Computed values

We ran HSE06 ΔSCF on r2SCAN+rVV10 geometries on a surface O atom (bonded to 2 Si; 2.9 Å below the surface's top heavy atom; one of 8 alike) of α-cristobalite SiO2(101) with 4.9 Cl per nm² (remark: its lab check passed, but had no case like this) and found that its core-level O 1s binding energy (from the vacuum level, calibrated to one measured line) is 538.41 eV.
When an O atom (bonded to H and C, and to Al of the surface) of intact adsorbed iPrOH on bare AlN(10-10) (coverage 1.08 per nm²) is calculated with PBEsol ΔSCF on r2SCAN+rVV10 geometries (remark: its lab check passed, but had no case like this; at best metastable, as a reacted form is lower), the core-level O 1s binding energy (from the vacuum level of the adsorbate-free surface, calibrated to one measured line) is 539.45 eV.
When an O atom (bonded to C, and to 2 Mo of the surface) of intact adsorbed tricarbonyl(2,3-dimethylbutadiene)ruthenium on O-covered Mo(110) (0.50 ML, threefold sites, 2×1) (surface coverage 0.89 nm⁻²) is calculated with PBEsol ΔSCF on r2SCAN+rVV10 geometries (remark: its lab check passed, but had no case like this; at best metastable, as a reacted form is lower), the core-level O 1s binding energy (from the Fermi level, calibrated to one measured line) is 531.48 eV.
We ran HSE06 ΔSCF on r2SCAN+rVV10 geometries on an O atom (in C2H3O2; bonded to C, and to Al of the surface) of reacted acetic acid (split into C2H3O2 (on Al) and H (on O)) on clean α-Al2O3(0001) slab (surface coverage 0.73 nm⁻²) (remark: other products may be lower) and found that its core-level O 1s binding energy (from the vacuum level of the adsorbate-free surface, calibrated to one measured line) is 537.54 eV and its core-level O 1s binding-energy shift (relative to the substrate's own line) is 2.31 eV.
When amine-functionalized monoclinic HfO2(001) bearing 3.8 bridging NH2 and 3.8 bridging OH groups per square nanometer is calculated with PBEsol ΔSCF on r2SCAN+rVV10 geometries (remark: its lab check passed, but had no case like this; the surface is metastable, as it has a lower form), the core-level O 1s binding energy (interior line, about 5 Å deep, from the vacuum level, calibrated to one measured line) is 534.81 eV.
When a surface O atom (bonded to H and Zr; accepting 2 H bonds from O; 0.3 Å below the surface's top heavy atom; one of 3 alike) of hydroxylated (-111) facet of m-ZrO2 bearing 2.3 terminal and 2.3 bridging OH groups plus 2.3 adsorbed H2O per nm² is calculated with PBEsol ΔSCF on r2SCAN+rVV10 geometries (remark: its lab check passed, but had no case like this), the core-level O 1s binding energy (from the vacuum level, calibrated to one measured line) is 535.91 eV and the core-level O 1s binding-energy shift (relative to the substrate's own line) is 1.25 eV.
When a surface O atom (bonded to H and Ga, and to In of the adsorbate; donating an H bond to O; 1.7 Å below the adsorbate-free surface's top heavy atom) beside the adsorbed product of the step O-In(NMe2)2* + H2O → O-In(NMe2)(OH)* + HNMe2 (earlier: In(NMe2)3 monomer binds at O-H and loses NMe2 as HNMe2) on amorphous InGaZnO4 with 6.9 OH groups/nm² (surface coverage 0.86 nm⁻²) is calculated with r2SCAN ΔSCF on r2SCAN+rVV10 geometries (remark: its lab check passed, but had no case like this; one small patch, and a learned potential made the glass; the surface is metastable, as it has a lower form; the product may have lower forms), the core-level O 1s binding energy (from the vacuum level of the adsorbate-free surface, calibrated to one measured line) is 535.80 eV, the core-level O 1s binding-energy shift (relative to the substrate's own line) is 1.25 eV, the initial-state part of the O 1s shift (relative to the substrate's own line) is 0.35 eV and the final-state (screening) part of the O 1s shift (relative to the substrate's own line) is 0.90 eV.
We ran PBEsol ΔSCF on r2SCAN geometries on an O atom (bonded to 3 Al at 1.95 to 2.02 Å and 2 Mo at 2.41 to 2.50 Å; 2.7 Å from the defect's centre; 2.2 Å into the amorphous Al2O3 from the electrode's outer plane) at an O vacancy (1.2 Å outside the electrode's outer plane) in a stack of amorphous Al2O3 film with Mo(110) top and bottom electrodes and 6.2 × 10¹⁴ cm⁻² of extra oxygen (remark: atoms' shifts narrowly missed their lab check; one small model of the interface; the stack has a lower, rebuilt form; the oxide's binding energies are probably too high) and found that its core-level O 1s binding energy (from the Fermi level, calibrated to one measured line) is 530.77 eV.
When an added O atom (bonded to 4 Ti at 1.90 to 1.91 Å; 3.2 Å into the electrode from the electrode's outer plane) at interstitial O (3.2 Å into the electrode from the electrode's outer plane) in a stack of TiN(001)/a-Al2O3/TiN(001) stack with 5.2 extra O atoms per nm² is calculated with r2SCAN ΔSCF (remark: atoms' shifts narrowly missed their lab check; one small model of the interface; the stack has a lower, rebuilt form), the core-level O 1s binding energy (from the Fermi level, calibrated to one measured line) is 530.44 eV.
We ran r2SCAN ΔSCF on r2SCAN+rVV10 geometries on an O atom (bonded to Mo, and to Ir of the surface) of intact adsorbed MoO2Cl2 on p(2×2)-O/Ir(111) (0.25 ML, fcc hollow) (surface coverage 0.98 nm⁻²) (remark: its lab check passed, but had no case like this; a bond of the surface opens) and found that its core-level O 1s binding energy (from the Fermi level, calibrated to one measured line) is 529.77 eV.
We ran r2SCAN ΔSCF on r2SCAN+rVV10 geometries on an O atom (bonded to C, and to Si of the surface) of intact adsorbed CF3COOH on bare NiSi(010), in the setting Pnma, whose b is the shortest axis (coverage 0.89 per nm²) (remark: its lab check passed, but had no case like this; the thin slab distorts; the surface is metastable, as it has a lower form; at best metastable, as a reacted form is lower) and found that its core-level O 1s binding energy (from the Fermi level, calibrated to one measured line) is 531.90 eV.
When an O atom (in C5H9O2; bonded to H and C; donating an H bond to O) of reacted acetylacetone (enol) (turned into C5H9O2 (with H from the slab, on Si)) on Si0.5Ge0.5(100)-(2×1), with one H on each dimer atom (coverage 0.82 per nm²) is calculated with PBEsol ΔSCF on r2SCAN+rVV10 geometries (remark: one random arrangement of the alloy; other products may be lower), the core-level O 1s binding energy (from the vacuum level of the adsorbate-free surface, calibrated to one measured line) is 537.35 eV.
We ran PBEsol ΔSCF on r2SCAN+rVV10 geometries on an O atom (bonded to C and Si) of intact adsorbed Si(OEt)4 on bare NiAl(110) (coverage 1.08 per nm²) (remark: its lab check passed, but had no case like this; partly dissociated, with a bond stretched by over 18%; the hole is probably overscreened in this small cell) and found that its core-level O 1s binding energy (from the Fermi level, calibrated to one measured line) is 532.25 eV.
We ran HSE06 ΔSCF on r2SCAN+rVV10 geometries on a surface O atom (bonded to 2 Ga, and to Mo of the adsorbate; 0.1 Å above the adsorbate-free surface's top heavy atom) beside the adsorbed product of the step MoO2Cl2 → MoO2Cl* + Cl* on clean β-Ga2O3(010) slab (surface coverage 0.73 nm⁻²) (remark: its lab check passed, but had no case like this; the surface is metastable, as it has a lower form; the product may have lower forms) and found that its core-level O 1s binding energy (from the vacuum level of the adsorbate-free surface, calibrated to one measured line) is 537.42 eV and its core-level O 1s binding-energy shift (relative to the substrate's own line) is 1.13 eV.
When an O atom (in CHO; bonded to C, and to Si of the surface) of reacted HCOOH (split into OH (on Si) and CHO (on Co and Si)) on (111)-oriented CoSi2 with a bare surface ending in the atomic planes Si, Co, Si (surface coverage 0.91 nm⁻²) is calculated with r2SCAN ΔSCF on r2SCAN+rVV10 geometries (remark: its lab check passed, but had no case like this; other products may be lower), the core-level O 1s binding energy (from the Fermi level, calibrated to one measured line) is 531.72 eV.
We ran HSE06 ΔSCF on r2SCAN+rVV10 geometries on a surface O atom (bonded to H and Ga, and to Mo of the adsorbate; 0.1 Å below the adsorbate-free surface's top heavy atom; one of 2 alike) beside the adsorbed product of the step O-H* + MoO2Cl2 → O-MoO2Cl* + HCl on GaN(0001), with OH on three in four of the top Ga atoms and H2O on the rest (coverage 0.95 per nm²) (remark: its lab check passed, but had no case like this; the slab has an unscreened polarization field; the surface is metastable, as it has a lower form; the slab's own field lowers the top's lines by roughly 0.2 eV against the substrate's; the product may have lower forms) and found that its core-level O 1s binding energy (from the vacuum level of the adsorbate-free surface, calibrated to one measured line) is 536.44 eV.
When an O atom (in C4H9O; bonded to C, and to 3 Ru of the surface) of reacted butanal (turned into C4H9O (with H from the slab, on Ru)) on Ru(0001) slab with H adatoms in threefold fcc sites at full monolayer coverage (surface coverage 0.99 nm⁻²) is calculated with RPBE ΔSCF on r2SCAN+rVV10 geometries (remark: its lab check passed, but had no case like this; other products may be lower), the core-level O 1s binding energy (from the Fermi level, calibrated to one measured line) is 531.27 eV.